First-principles data

When orthorhombic In2TiO5 (Cmcm) (at 300 K) is calculated with r²SCAN, the κL along a is 5.0 W/m-K, the κL along b is 4.5 W/m-K and the c-axis lattice thermal conductivity is 7.0 W/m-K.
We ran r²SCAN on monoclinic SnTaO3 (C2) (at 600 K) and found that its κL along a is 2.0 W/m-K, its κL along b is 2.0 W/m-K and its c-axis lattice thermal conductivity is 1.3 W/m-K.
We ran r2SCAN+U on FeVO4 (Cmcm) (at 300 K) and found that its κ_lat is 11 W/m-K, its lattice contribution to thermal conductivity in the isotopically pure limit is 11 W/m-K, its polycrystalline lattice thermal conductivity (100 nm grain size) is 6.8 W/m-K, its lattice heat diffusivity is 4.2 mm²/s, its isochoric volumetric heat capacity is 2.54 MJ/(m³ K) and its heat-capacity-weighted anharmonic linewidth-to-frequency ratio in percent is 1.8.
When monoclinic Cr2ZrS4 (C2/m) (at 600 K) is calculated with r²SCAN (remark: metallic, and in good metals electrons carry most of the heat; the lattice part leaves out scattering by electrons, so may be too high), the κ_lat is 2.3 W/m-K, the lattice contribution to thermal conductivity in the isotopically pure limit is 2.3 W/m-K, the polycrystalline lattice thermal conductivity (100 nm grain size) is 1.8 W/m-K, the lattice heat diffusivity is 1.1 mm²/s, the isochoric volumetric heat capacity is 2.17 MJ/(m³ K) and the heat-capacity-weighted anharmonic linewidth-to-frequency ratio in percent is 4.1.